{"formula": "a-InGaZnO (In:Ga:Zn = 10:1:1)", "case": "O atom (bonded to 4 In at 2.18 to 2.31 Å), pristine, quenched model 5", "xc": "r2SCAN meta-GGA", "remark": "such values missed their lab check; a learned potential made the glass", "quadrupole coupling C_Q of ¹⁷O [MHz]": 3.09, "field-gradient asymmetry η": 0.28}
{"formula": "amorphous indium-gallium oxide (1:2 In:Ga)", "case": "O atom (bonded to 2 In and 1 Ga; 3.01 Å from the defect) at an O vacancy (charge +2; the missing O was bonded to 3 Ga; nearest metals Ga at 1.9 Å, Ga at 2.1 Å, Ga at 2.4 Å, Ga at 3.1 Å and In at 3.3 Å)", "xc": "r2SCAN meta-GGA", "remark": "such values missed their lab check; a learned potential made the glass", "quadrupole coupling C_Q of ¹⁷O [MHz]": 5.88, "field-gradient asymmetry η": 0.37}
{"formula": "amorphous indium-gallium oxide (1:5 In:Ga)", "case": "O atom (bonded to 1 In and 2 Ga; 3.04 Å from the defect) (the higher in coupling of 2 such) at an O vacancy holding one H (charge -1; as H on metal; the missing O was bonded to 1 In and 2 Ga; nearest metals Ga at 1.4 Å, Ga at 1.6 Å, In at 2.4 Å, Ga at 2.8 Å and Ga at 3.4 Å)", "xc": "HSE06 on r2SCAN geometries", "remark": "such values missed their lab check; a learned potential made the glass; metals trap two of the electrons, and in HSE06 such forms are almost never as stable as charge +1", "quadrupole coupling C_Q of ¹⁷O [MHz]": 6.14}
{"formula": "amorphous indium-zinc oxide (1:3 In:Zn)", "case": "O atom (bonded to 2 In and 2 Zn; 3.28 Å from the defect) at an O vacancy with one H 2.2 Å away (charge -1; as H on metal; the missing O was bonded to 1 In and 3 Zn; the metals nearest to the vacant site are Zn at 1.6 Å, In at 1.9 Å, Zn at 2.1 Å, Zn at 2.2 Å and Zn at 3.2 Å)", "xc": "LAK on r2SCAN geometries", "remark": "such values missed their lab check; a learned potential made the glass; the structure isn't a minimum in HSE06; it may ionize in a larger cell; metals trap two of the electrons, and in HSE06 such forms are almost never as stable as charge +1", "quadrupole coupling C_Q of ¹⁷O [MHz]": 2.19}
{"formula": "a-InGaZnO (In:Ga:Zn = 1:2:1)", "case": "O atom (bonded to 1 In, 1 Ga and 1 Zn at 1.81 to 2.00 Å), pristine, quenched model 5", "xc": "r2SCAN meta-GGA", "remark": "such values missed their lab check; a learned potential made the glass", "quadrupole coupling C_Q of ¹⁷O [MHz]": 5.31, "field-gradient asymmetry η": 0.80}
{"formula": "amorphous indium-zinc oxide (2:1 In:Zn)", "case": "O atom (bonded to 3 In and 1 Zn; 2.52 Å from the defect) at an O vacancy (charge +2; the missing O was bonded to 2 In and 1 Zn; nearest metals In at 2.1 Å, Zn at 2.4 Å, In at 3.0 Å, Zn at 3.0 Å and In at 3.2 Å)", "xc": "r2SCAN meta-GGA", "remark": "such values missed their lab check; a learned potential made the glass; includes a lasting rearrangement of the glass", "quadrupole coupling C_Q of ¹⁷O [MHz]": 4.18, "field-gradient asymmetry η": 0.43}
{"formula": "amorphous In-Ga-Zn oxide (In:Ga:Zn = 4:1:1)", "case": "O atom (bonded to 2 In and 1 Ga; 3.79 Å from the defect) at interstitial H (charge -1; as H on metal; nearest metals Zn at 1.8 Å, In at 1.8 Å, Zn at 3.2 Å, Ga at 3.4 Å and Ga at 3.7 Å)", "xc": "r2SCAN meta-GGA", "remark": "such values missed their lab check; a learned potential made the glass; usually not the lowest form at this charge; includes a lasting rearrangement of the glass", "quadrupole coupling C_Q of ¹⁷O [MHz]": 4.23, "field-gradient asymmetry η": 0.23}
{"formula": "amorphous InGaZnO4", "case": "O atom (bonded to 1 In, 1 Ga and 1 Zn; 3.22 Å from the defect) at an O vacancy (charge +2; the missing O was bonded to 2 In and 2 Ga; nearest metals In at 2.2 Å, Ga at 2.3 Å, Ga at 2.4 Å, In at 2.7 Å and Ga at 3.3 Å)", "xc": "HSE06 on r2SCAN geometries", "remark": "such values missed their lab check; a learned potential made the glass; the sign means little, as η is near 1", "quadrupole coupling C_Q of ¹⁷O [MHz]": 4.31}
{"formula": "a-InGaZnO (In:Ga:Zn = 2:1:1)", "case": "O atom (bonded to 2 In and 2 Ga; 2.57 Å from the defect) at an O vacancy with one H 2.1 Å away (charge -1; as H on metal; the missing O was bonded to 2 Ga and 1 Zn; the metals nearest to the vacant site are Ga at 1.6 Å, Zn at 1.9 Å, Ga at 1.9 Å, Ga at 2.7 Å and Zn at 3.4 Å)", "xc": "HSE06 on r2SCAN geometries", "remark": "such values missed their lab check; a learned potential made the glass; it may ionize in a larger cell; metals trap two of the electrons, and in HSE06 such forms are almost never as stable as charge +1", "quadrupole coupling C_Q of ¹⁷O [MHz]": -2.40}
{"formula": "glassy Ga2O3", "case": "O atom (bonded to 3 Ga; 3.88 Å from the defect) at an O vacancy (charge +2; the missing O was bonded to 3 Ga; nearest metals Ga at 1.8 Å, Ga at 2.1 Å, Ga at 2.4 Å, Ga at 2.8 Å and Ga at 3.3 Å)", "xc": "r2SCAN meta-GGA", "remark": "such values missed their lab check; a learned potential made the glass; the structure isn't a minimum in HSE06; includes a lasting rearrangement of the glass", "quadrupole coupling C_Q of ¹⁷O [MHz]": 5.04, "field-gradient asymmetry η": 0.86}
{"formula": "amorphous indium-gallium oxide (3:1 In:Ga)", "case": "O atom (bonded to 1 In and 2 Ga; 3.20 Å from the defect) at interstitial H (charge +1; as a hydroxyl; nearest metals In at 2.6 Å, In at 2.6 Å, In at 2.6 Å, In at 2.8 Å and In at 3.2 Å)", "xc": "r2SCAN meta-GGA", "remark": "such values missed their lab check; a learned potential made the glass; includes a lasting rearrangement of the glass", "quadrupole coupling C_Q of ¹⁷O [MHz]": 5.27, "field-gradient asymmetry η": 0.22}
{"formula": "amorphous In2O3", "case": "O atom (bonded to 3 In; 3.35 Å from the defect) at interstitial H (charge -1; as H on metal; nearest metals In at 1.8 Å, In at 2.0 Å, In at 3.1 Å, In at 3.2 Å and In at 3.2 Å)", "xc": "r2SCAN meta-GGA", "remark": "such values missed their lab check; a learned potential made the glass; usually not the lowest form at this charge", "quadrupole coupling C_Q of ¹⁷O [MHz]": 5.73, "field-gradient asymmetry η": 0.74}